enargite-type Cu₃SbS₄ | HSEsol | electronic DOS in a window of about ±0.4 eV centered on the Fermi energy: 0.027 states/eV per atom
La₄CaTe₅ (#87), Te-site I (next to 1 Ca and 5 La), site fraction 1/15 | DFT (r2SCAN) | a-axis length: 10.23 Å | lattice parameter c: 6.474 Å | average nearest-neighbor distance at the 6-coordinate dopant site: 3.331 Å | volumetric strain based on volume per atom: 0.016 %
BiLa₆Sb₃Te₂ (#2), La-site Ba (next to 1 Bi, 3 Sb and 2 Te), site fraction 1/18 | hybrid DFT (HSE06) | electronic DOS in a window of about ±0.4 eV centered on the Fermi energy: 0.289 states/eV per atom
Zn₂HgS₂Se (11-20) surface (#160), film thickness 7.9 Å | DFT-LDA | valence band maximum below the vacuum level: 5.92 eV
Cd2ZnSeTe2 (Cm), As substituting for Se, 1 in 6 | DFT (r2SCAN) | calculated widest band gap in the vicinity of the Fermi level: 1.168 eV | calculated energy gap between occupied and unoccupied states: 0.000 eV
WIrO₅ (#6), O-site N (next to 1 Ir and 1 W), site fraction 1/20 | hybrid DFT (HSE06) | electronic DOS in a window of about ±0.4 eV centered on the Fermi energy: 0.195 states/eV per atom
BiCa (110) surface (#123), film thickness 13.1 Å | WC | electronic DOS in a window of about ±0.2 eV centered on the Fermi energy: 0.479 states/eV per atom
CdI2-type hafnium disulphide, ultrathin sheet, 1-layer-thick film | r²SCAN+D3(BJ) | valence band maximum below the vacuum level: 6.70 eV